Calculated properties

SevenNet-0 (machine-learned potential) gives Sr2CrTiO6 (Fm-3m, No. 225) an elastic stiffness coefficient c11 of -373.3 GPa, an elastic stiffness coefficient c12 of 397.4 GPa and an elastic stiffness coefficient c44 of 77.44 GPa.
PBE predicts that LaYAl2O6 (I-42m, No. 121) has a calculated density of 5.858 g/cm^3, an average distance from each atom to its closest neighbor of 2.010 Å, an a-axis length of 5.312 Å, a cell parameter along the c axis of 7.592 Å and a mean distance d_avg of the 4 nearest atoms from the Y site of 2.349 Å.
LDA gives HfTi3O8 (C222, No. 21) an electron effective mass of 0.60 m0.
RPBE+U predicts that Mn2PCl (P3m1, No. 156) (spins ferromagnetic) has a DOS near EF (about ±0.2 eV) of 0.432 states/eV per atom, an average band velocity magnitude at EF of 3.044 10⁵ m/s, a spin polarisation near the Fermi level of -60.36 % and a maximum local spin moment of 4.280 μB.
LDA predicts that CrPCl (P3m1) has a net magnetic moment μ of 0.67 Bohr magnetons per atom.
PBE+D3(BJ) predicts that Al4Se3S (P3m1, No. 156) (-1.5% biaxial strain in the (0001) plane) has an out-of-plane strain ε⊥ for the (0001) orientation of 0.793 %.
PBEsol gives Hf2Ta3N5 (R-3m, No. 166) (remark: doubtful) a DOS near EF (about ±0.2 eV) of 0.361 states/eV per atom.
PBEsol predicts that CaF2-type nickel disilicide (-3% uniaxial strain along [001]) has a lowest zone-center optical phonon frequency (negative if imaginary) of 308.1 cm⁻¹.
PBEsol predicts that CdZnSe2 (R3m, No. 160) has a calculated density of 5.523 g/cm^3, an average distance from each atom to its closest neighbor of 2.491 Å, an a-axis length of 4.135 Å, a cell parameter along the c axis of 20.46 Å and a d_min(Cd–any atom) of 2.599 Å.
PBE+U predicts that Li2VNbO6 (R3) (remark: doubtful) has an electron effective mass of 1.80 m0.
PET-MAD-S 1.6+D3(BJ) (machine-learned potential) gives Sb2SSeTe (R3m, No. 160) (-1.5% biaxial strain in the (0001) plane) a strain energy per atom of 3.033 meV/atom and a mean in-plane normal stress in the tension-positive convention of -1.189 GPa.
PBE+U predicts that Gd3Cu8Pb4 (P63mc, No. 186) has a mean atomic volume of 19.6 Å^3/atom.